W(110) (clean), band of the Mo-O stretch of O bonded to Mo and W (mixed with the W-O stretch of O bonded to Mo and W; one mode per cell) at the reacting site after the step MoO2Cl2 → MoO2Cl* + Cl*, 1.1 nm² supercell by r2SCAN+rVV10 (remark: the product may have lower forms) -> mean bond length ⟨r⟩ of the stretching bonds 1.877 Å, Cartesian harmonic force constant k coupling the two atoms along their bond 14.8 eV/Å², weight of the assigned motion in the band 62 %
Cl adatom on the stepped Ru(10-15) surface, Cl coverage 1.0 atoms/nm², lowest-energy site by RPBE on rescaled rev-vdW-DF2 geometries (remark: the same calculation in rev-vdW-DF2 missed its lab check on pure metals) -> reaction energy of HCl(g) → Cl* + ½ H2(g), negative if exothermic -1.60 eV
α-cristobalite SiO2(101) with 4.9 single silanols per nm², loss peak (mostly the Si-O stretch of O bonded to Mg and Si; the higher in wavenumber of 2 such) in the infrared difference spectrum (after less before, reacting groups only, field normal to the surface, 20 cm-1 line width) of the step Mg-O-H* + Hf(NMe2)4 → Mg-O-Hf(NMe2)3* + HNMe2 (earlier: MgCp2 binds at O-H and loses Cp as CpH, then H2O replaces the grafted group's Cp with OH, releasing CpH), 1.6 nm² cell by r2SCAN+rVV10 (remark: such values missed their lab check in r2SCAN+rVV10; other bonds also changed, which the equation doesn't show; the product may have lower forms) -> harmonic vibrational wavenumber ν̃ 1098 cm-1
Nb (Im-3m), P at a substitutional site (PNb) by DFT-r2SCAN (remark: the same calculation in PBEsol missed its lab check) -> one third of the trace of the isotropic elastic dipole tensor, Tr(P)/3 (positive if the defect expands the lattice) -7.8 eV
amorphous indium gallium oxide with an atomic In:Ga ratio of 1:5, O atom (bonded to 1 In and 2 Ga at 1.88 to 2.08 Å), non-defective cell, melt-quench realization 8 by DFT-r2SCAN (remark: such values missed their lab check; a learned potential made the glass) -> nuclear quadrupole coupling constant C_Q of ¹⁷O 6.16 MHz, asymmetry parameter η of the electric field gradient tensor 0.16
amorphous In-Ga-Zn oxide (In:Ga:Zn = 1:4:1), Ga atom (neighbours O at 1.82, 1.84, 1.96, 2.07 and 2.26 Å; nearest metal Zn at 2.97 Å; 2.34 Å from the defect) at interstitial H (charge +1; as a hydroxyl; nearest metals Ga at 2.3 Å, Zn at 2.4 Å, Zn at 2.4 Å, Ga at 2.7 Å and Ga at 3.0 Å) by DFT-r2SCAN (remark: such values missed their lab check; a learned potential made the glass) -> ⁷¹Ga C_Q -38.1 MHz, asymmetry parameter η of the electric field gradient tensor 0.09
4H-SiC (P63mc), vanadium substitutional on Si paired with a B substitutional on Si, 4H polytype, charge -1, spin 1/2, on the hexagonal site of Si and the quasi-cubic site of Si, about C1 symmetry, nucleus: B with 4 C at 1.73 to 1.79 Å, part of the defect, 3.0 Å from the atom with the most spin by r2SCAN on HSE06 geometries (remark: in a test radical the isotropic part was over 25% off the all-electron value) -> isotropic ¹¹B hyperfine coupling constant 24.4 MHz, ¹¹B anisotropic hyperfine constant b (A∥ = a + 2b) 1.74 MHz
SiH2Cl2(ads) → SiH2Cl(ads) + Cl(ads) on Si-terminated NiSi2(111), PF3-precovered at 1.7 nm⁻², 1.15 nm² surface supercell by r2SCAN+rVV10//rev-vdW-DF2 (remark: the same calculation in rev-vdW-DF2 missed its lab check on clean surfaces' barriers; only an estimate, as no saddle converged) -> coverage-induced shift of the transition-state energy from its clean-surface value, both relative to the gas phase -0.09 eV
amorphous Ga-Zn oxide (Ga:Zn = 5:1), O atom (bonded to 2 Ga and 2 Zn; 3.66 Å from the defect) at an O vacancy (charge +2; the missing O was bonded to 2 Ga and 1 Zn; nearest metals Zn at 2.2 Å, Ga at 2.4 Å, Ga at 2.9 Å, Zn at 3.3 Å and Ga at 3.3 Å) by DFT-r2SCAN (remark: not checked against measurements; a learned potential made the glass; includes a lasting rearrangement of the glass; without the cell's charged background, about 0.2 eV higher per unit of positive charge; with the core hole its sign may differ) -> initial-state O 1s core-level shift (CLS) from the mean O binding energy in the defect-free film 0.41 eV, initial-state O 1s core-level shift (CLS) from the same atom's binding energy in the pristine structure 0.61 eV
InAlP2(P-4m2):Se_P 1.56%, 3.4×10²⁰ cm⁻³, ordered-alloy model without spin-orbit coupling, periodic arrangement of neutral dopant atoms, undoped bulk r2SCAN cell dimensions by TASK on r2SCAN geometries (remark: not checked against measurements; the sampled k-points may miss some valleys) -> Fermi level relative to the conduction band minimum 0.038 eV
aqueous-phase scission of the gallium–oxygen bond in GaF2(H2O)-OGa(OH)2(H2O) (a molecular model for Ga2O3) by the HF2⁻ ion, 1 M etchant, 3 more waters treated explicitly, bond from the metal to the incoming group forms first by PBE0-D3(BJ)/SMD//B3LYP-D4 (remark: this method missed its lab check; includes the metal's uptake of water; the metal may hold too few waters; forms with a further bridge, which can be much lower, were left out) -> ΔG of the first intermediate (bond unbroken, new non-aqua ligand on the metal) vs. separated reactants at 25 °C -27.4 kJ mol⁻¹
MoSi2 (I4/mmm), brittle cleavage along a (001) sheet of Pd solutes occupying Mo lattice sites, C11b-type structure, Pd coverage 2.44 nm⁻² (1 per 4 in-plane primitive cells), neutral supercell, cut across a 1.33 Å interplanar gap, both faces Si-terminated, Pd on the post-cleavage relaxed surface by DFT-r2SCAN (remark: may depend on the slab's thickness) -> work function φ (of the face with Pd) 4.96 eV
aqueous SiH(GeH3)2-OH + HF + H3O⁺ reaction (Si–O cleavage, SiGe cluster model), 3 extra explicit H2O, preassociated etchant at 1 mol/L, alternative to the lowest path found, direct route, no adduct by PBE0-D3(BJ)/SMD//B3LYP-D4 (remark: this method missed its lab check) -> Gibbs free energy of activation ΔG‡ at 25 °C for the greatest climb from the reactants or any previously reached minimum 49.4 kJ mol⁻¹
zincblende GaP (F-43m), S substitutional on P paired with a N substitutional on P (SP–NP), charge 0, spin 1/2, about Cs symmetry, nucleus: N with 4 Ga at 2.03 to 2.05 Å, part of the defect, 2.05 Å from the atom with the most spin by DFT-HSE06 (remark: this charge is never the stable one) -> ¹⁴N principal hyperfine coupling constant (smallest in magnitude) 153 MHz, ¹⁴N principal hyperfine coupling constant (middle by magnitude) 153 MHz, largest-magnitude principal value of the ¹⁴N hyperfine tensor 158 MHz, part of the ¹⁴N hyperfine constant a_iso due to core-electron spin polarization 2.18 MHz
freestanding (010)-oriented monoclinic Hf0.5Zr0.5O2 (P21/c) thin film with a thickness of 6 cation layers, alternating Hf/Zr layers, 2 substitution(s) of 2 F for one O per 27 Å² cell on each side by r2SCAN+rVV10 (remark: not checked against measurements) -> average nearest-neighbour bond length in cation plane 1 starting from the higher-vacuum-level face 2.084 Å, average nearest-neighbour bond length in cation plane 2 starting from the higher-vacuum-level face 2.134 Å, average nearest-neighbour bond length in cation plane 3 starting from the higher-vacuum-level face 2.132 Å, average nearest-neighbour bond length in cation plane 4 starting from the higher-vacuum-level face 2.131 Å, average nearest-neighbour bond length in cation plane 5 starting from the higher-vacuum-level face 2.131 Å, average nearest-neighbour bond length in cation plane 6 starting from the higher-vacuum-level face 2.113 Å
Hf0.5Zr0.5O2:Lu (Pca2₁, 6.25% cation-site substitution, 1.56% of O sites vacant for charge balance), 0% biaxial strain relative to the polar phase's (001) plane, lowest-energy orientation for this phase, one Hf15Zr15Lu2O63 SQS cell by DFT-r2SCAN (remark: not checked against measurements) -> film energy relative to the polar orthorhombic phase (Pca2_1) film 0.0 meV per formula unit
hydroxylated wurtzite ZnO(0001), with 5.6 bridging OH per nm², surface O atom (bonded to Zn, and to Sn of the adsorbate; 0.6 Å above the adsorbate-free surface's top heavy atom) beside the adsorbed product of the step O-SnCl3* + H2O → O-SnCl2(OH)* + HCl (earlier: SnCl4 binds at O-H and loses Cl as HCl), coverage 0.92 per nm² by r2SCAN on r2SCAN+rVV10 geometries (remark: the slab has an unscreened polarization field; the product may have lower forms) -> initial-state Bader charge of O (no core hole) -1.17 e, O Bader charge (core-hole state, incl. hole charge) -0.73 e
aqueous Ge-O scission with H3PO4 as the etching species (Ge(OH)3-OGe(OH)3 cluster for GeO2), 1 explicit waters beyond the reactants, c(etchant) = 1 mol/L, associative by LC-ωPBE-D3(BJ)/SMD//B3LYP-D4 (remark: this method missed its lab check) -> Gibbs free energy of association of the separated reactants into the reactant complex at 25 °C -8.2 kJ mol⁻¹, free energy of TS1 (Ge–O formation with H transfer) relative to the isolated reactants at 25 °C 18.7 kJ mol⁻¹, relative free energy ΔG of the adduct IM1 at 25 °C (separated reactants taken as zero) 14.5 kJ mol⁻¹, Gibbs free energy change from the separated reactants to the second intermediate, an adduct, at 25 °C 10.9 kJ mol⁻¹, G(TS3, 2 H transfers) − ΣG(isolated reactants) at 25 °C 32.7 kJ mol⁻¹, ΔG(INT3, adduct) vs. separated reactants at 25 °C 24.6 kJ mol⁻¹
monoclinic HfO2 (P21/c), Nb on Hf's site next to Si on Hf's site, net spin 1 μB at charge -2 and 2 μB at charge -3 by DFT-HSE06 (remark: may be a broken-symmetry spin state; the pair isn't bound at some charges) -> mass-weighted structural difference ΔQ = (Σ mi ΔR_i²)^½ between charge states -2 and -3 1.80 amu^½ Å, maximum atomic displacement between charge states -2 and -3 0.12 Å
RhSi (Pnma), solute Co atoms, Δμi ≤ 0 and vacancy E_f ≥ 0 as the only bounds on the rich limits, no limits from other compounds by RPBE on r2SCAN geometries (remark: the same calculation in r2SCAN missed its lab check) -> equilibrium activation energy for diffusion by the Si vacancy mechanism, relative to its most stable site (Rh-rich limit) 1.97 eV, equilibrium activation energy for diffusion by the Si vacancy mechanism, relative to its most stable site (Si-rich limit) 6.71 eV
Si2CN4 (Aea2), interstitial Ta (Ta_i) by DD-RSH-CAM -> dNN(Ta–N) at q = +4 2.09 Å, dNN(Ta–N) at q = +3 1.95 Å, dNN(Ta–N) at q = +2 2.02 Å, dNN(Ta–N) at q = +1 2.03 Å, dNN(Ta–N) at q = 0 2.06 Å, dNN(Ta–C) at q = -1 2.08 Å
Mo(110) (clean), gain peak (mostly the scissor of CH2 bonded to two Mo and O) in the infrared difference spectrum (after less before, reacting groups only, field normal to the surface, 20 cm-1 line width) of the step OMe* → H2C=O* + H* (earlier: OMe is adsorbed alone), 1.1 nm² supercell by r2SCAN+rVV10 (remark: such values missed their lab check in r2SCAN+rVV10; the product may have lower forms) -> harmonic vibrational wavenumber ν̃ 1409 cm-1
amorphous Ga-Zn oxide (Ga:Zn = 1:5), Zn atom (bonded to 4 O; 2.43 Å from the defect) at an O vacancy with one H 2.6 Å away (charge -1; as H on metal; the missing O was bonded to 1 Ga and 2 Zn; the metals nearest to the vacant site are Zn at 1.4 Å, Zn at 1.5 Å, Zn at 1.8 Å, Ga at 2.5 Å and Zn at 2.9 Å) by LAK on r2SCAN geometries (remark: such values missed their lab check; a learned potential made the glass; it may ionize in a larger cell; metals trap two of the electrons, and in HSE06 such forms are almost never as stable as charge +1; the sign means little, as η is near 1) -> zinc-67 quadrupolar coupling C_Q -17.9 MHz
a Ga dangling bond (backed by three N) with added F near the interface of Si3N4 on the polar faces of GaN, 0.6 Å into the GaN from interface 1, the Ga face, (0001), of GaN against Si3N4 by DFT-HSE06 (remark: one site in one model; the passivant also bonds to other atoms) -> net magnetic moment (spin only) in charge state 0 0.00 μB, d_min of the F atom (bond to Si, q = 0) 1.829 Å, IAO charge on the fluorine atom (q = 0) -0.48 e
Si2Cl6 on fluorinated rutile SnO2(110) (4.7 terminal F and 4.7 bridging F per nm²), molecular adsorption, coverage 0.78 nm⁻² by r2SCAN+rVV10 (remark: at best metastable, as a reacted form is lower in r2SCAN+rVV10) -> minimum nonbonded Si(ads)···F(surf) distance 2.96 Å, largest Si-Si bond length change, adsorbed minus free molecule 0.047 Å, maximum adsorption-induced Si–Cl bond length change 0.006 Å
low-density amorphous InGaZnO4 (5.24 g/cm³), O atom (bonded to 1 In, 1 Ga and 1 Zn; 2.97 Å from the defect) at an O vacancy holding two H (charge 0; as two H on metals; the missing O was bonded to 1 In, 1 Ga and 1 Zn; nearest metals Ga at 1.7 Å, Zn at 2.0 Å, In at 2.6 Å, Zn at 3.0 Å and In at 3.6 Å) by HSE06 on r2SCAN geometries (remark: such values missed their lab check; a learned potential made the glass; includes a lasting rearrangement of the glass) -> nuclear quadrupole coupling constant C_Q of ¹⁷O 4.87 MHz
β-Si3N4 (P63/m), Au on Si's site, charge -3 by DFT-r2SCAN (remark: such values missed their lab check) -> initial-state N 1s core-level binding energy shift relative to the pristine crystal for an atom 3.4 Å from the defect center -1.40 eV
HfN (Fm-3m), Ir substitutional on N (IrN) by RPBE on r2SCAN geometries (remark: not checked against measurements) -> defect formation energy of dissolved Ir, chemical potentials set by bulk Ir and N2 5.74 eV
shorted metal-ferroelectric-metal structure of Pca2_1 Hf0.5Zr0.5O2(111) with Ru(0001) as top and bottom electrodes, 6 cation planes thick, ordered alloy, hcp Ru strained to fit the film, abrupt single-domain model, polarization counted from cubic fluorite, with Al in place of the metal of the electrode's first plane at its top interface, at the bottom electrode by LDA on r2SCAN+rVV10 geometries (remark: the same calculation in r2SCAN+rVV10 missed its lab check; includes any change in the interface's bonding) -> electron barrier change ΔΦn upon polarization switching (away from the electrode minus toward it) -0.28 eV
clean Ge(100)-p(2×2) buckled-dimer surface after addition of 6.3 F atoms per nm², recoil ejection of F from the surface, individual trajectory of fluorine recoiling perpendicularly outward from the very top of the slab, initial kinetic energy 5.165 eV, 1 F–Ge bond to the surface, 0 K, 1.28 nm² cell by r2SCAN molecular dynamics -> vertical rise Δz of F at 7.84 fs 0.53 Å, vertical rise Δz of F at 17.69 fs 1.06 Å, vertical rise Δz of F at 30.83 fs 1.57 Å, vertical rise Δz of F at 47.7 fs 2.08 Å, vertical rise Δz of F at 67.21 fs 2.55 Å
α-Al2O3, Y substitutional on Al paired with a Cl substitutional on O (YAl–ClO), net charge +1 e by DFT-r2SCAN (remark: such values missed their lab check) -> initial-state O 1s core-level binding energy shift relative to the pristine crystal for an atom 4.0 Å from the defect center 0.44 eV, initial-state O 1s core-level binding energy shift relative to the pristine crystal for an atom 4.9 Å from the defect center 0.57 eV, initial-state O 1s core-level binding energy shift relative to the pristine crystal for an atom 5.4 Å from the defect center 0.50 eV
wurtzite-phase Al0.67Sc0.33N(0001) layer between two molybdenum (110) contacts held at the same potential, 8 cation planes thick, ordered alloy with zigzag chains of the rarer cation, bcc Mo strained to fit the film, abrupt single-domain model, with 1/3 H added for each outermost cation at its top interface, polarized away from the top interface by TASK on r2SCAN+rVV10 geometries (remark: not checked against measurements) -> Φn(top interface) − Φn(stoichiometric top interface) 0.05 eV